Computed values

Crystal, Space group, System, Method, Remark, Substitution energy [eV]
triclinic AgVO3, "P1, #1", "Zn dopant on an Ag site (site 2 of 4), sublattice concentration 1/8", DFT (PBEsol), doubtful: it relaxed to a cell whose proportions differ from the given one's by over 8%, -1.1
trigonal Sc2Ru3Sn, "P-3m1, #164", "Fe dopant on a Ru site (next to 6 Sc and 2 Sn), sublattice concentration 1/18", hybrid DFT (HSE06), -, 0.8
SnGeSe2, P3m1, "Li substituting for Ge (site 2 of 3), 1 in 9", DFT (PBEsol), -, -1.5
tetragonal AgZn2AlO4, "I-42m, #121", "Pb dopant on an Al site, sublattice concentration 1/4", DFT (LDA), doubtful: it includes the strain energy of another functional's geometry, 6.4
cubic MgZrIrCo, "F-43m, #216", "Pt dopant on a Co site, sublattice concentration 1/8", DFT (PBEsol), "doubtful: the cells may be in different spin or electronic states, so their differences needn't come from the stated change", -1.4
laitakarite (Bi4Se3), R-3m, "Te substituting for Se (3-fold site), 1 in 12", HSE06+D3(BJ), -, 0.3
A15 V3Ir, Pm-3n, "Zn substituting for Ir, 1 in 8", DFT (r2SCAN), -, 2.3
orthorhombic Cs3Ag2Cl3Br2, "Fmmm, #69", "I dopant on a Cl site (next to 6 Cs), sublattice concentration 1/9", MACE-MPA-0+D3(BJ) (machine-learned potential), -, 0.6
tetragonal Ag6GeSO8, "I4_1/amd, #141", "Mg dopant on an Ag site (4-fold site), sublattice concentration 1/12", mBEEF, doubtful: it includes the strain energy of another functional's geometry, -4.0
monoclinic Ca4LaB3O10, "Cm, #8", "Cl dopant on an O site (site 2 of 6), sublattice concentration 1/20", SevenNet-0 (machine-learned potential), -, 3.5
A15 Ta3Au, "Pm-3n, #223", "Ir dopant on an Au site, sublattice concentration 1/8", DFT (r2SCAN), -, -1.9
C15 NbCr2, "Fd-3m, #227", "Ta dopant on a Cr site, sublattice concentration 1/16", DFT (LDA), doubtful: it includes the strain energy of another functional's geometry, 0.4
orthorhombic MgHg2SSe2, "Cmc2_1, #36", "Bi dopant on a Hg site, sublattice concentration 1/12", MACE-MPA-0+D3(BJ) (machine-learned potential), -, 0.3
hexagonal Ti4N2PSb, "P-6m2, #187", "O dopant on a P site, sublattice concentration 1/4", DFT (LDA), doubtful: it includes the strain energy of another functional's geometry, -2.1
tetragonal Sr4PBiO, "I4mm, #107", "Sn dopant on a Bi site, sublattice concentration 1/5", vdW-DF, doubtful, 1.4
triclinic In7PAs6, "P1, #1", "Si dopant on an As site (site 2 of 6), sublattice concentration 1/12", MACE-MPA-0+D3(BJ) (machine-learned potential), -, 1.2
C54 RuAl2, -, "O dopant on an Al site, sublattice concentration 1/16", r2SCAN+D3(BJ), -, 2.0
α-P3N5, "C2/c, #15", "As dopant on a N site (site 2 of 3), sublattice concentration 1/20", DFT (LDA), doubtful: it includes the strain energy of another functional's geometry, 4.2
hexagonal La3HfBi5, "P6_3/mcm, #193", "Nb dopant on a Hf site, sublattice concentration 1/4", DFT (r2SCAN), -, 1.0
cubic AuAl7, "Fm-3m, #225", "Ge dopant on an Al site (next to 12 Al), sublattice concentration 1/56", optB88-vdW, doubtful: it includes the strain energy of another functional's geometry, 0.5
Cs2Li3Br5, C2/m, "S substituting for Br (4-fold site), 1 in 15", r2SCAN+D3(BJ), doubtful: it includes the strain energy of another functional's geometry, 2.9
monoclinic Al3B3P4As2, "Cm, #8", "In dopant on an Al site (site 1 of 3), sublattice concentration 1/6", r2SCAN+rVV10, -, 1.3
Cd2HgSSe2, P3m1, "Sb substituting for Se (next to 1 Cd and 3 Hg), 1 in 8", DFT (PBEsol), -, 1.4
Hf3TiS4Se4, P-3m1, "Cl substituting for S (site 2 of 2), 1 in 12", PET-MAD-S 1.6+D3(BJ) (machine-learned potential), -, -0.3